[r²SCAN] an O vacancy near the interface of Al2O3 on Al0.25Ga0.75N(0001), 1.1 Å into the amorphous Al2O3 from interface 1, the Ga face, (0001), of Al0.25Ga0.75N against Al2O3, total charge 0, reaction: the O vacancy + H2 → 2 H on its cations (remark: one path at one site in one model; a doubtful saddle; no saddle lies above both ends; not checked against measurements): TS energy referenced to the separated reactants, neutral site and gas-phase H2 = 1.07 eV
[RPBE] oxygen vacancy near the a-ZrO2/a-Al2O3 interface, 0.6 Å into the amorphous ZrO2 from interface 1, total charge 0, reaction: the O vacancy + H2 → 2 H on its cations (remark: one path at one site in one model; the H2 is bound to the site; an end point may not be fully relaxed; more than one step, with one saddle converged; not checked against measurements): TS energy referenced to the separated reactants, neutral site and gas-phase H2 = 0.88 eV
[HISS] an O vacancy near the interface of amorphous Al2O3 on ZnO(11-20), 2.3 Å into the ZnO from interface 1, total charge 0, reaction: the O vacancy + H2 → 2 H on its cations (remark: one path at one site in one model; more than one step, with one saddle converged; not checked against measurements): TS energy referenced to the separated reactants, neutral site and gas-phase H2 = 2.12 eV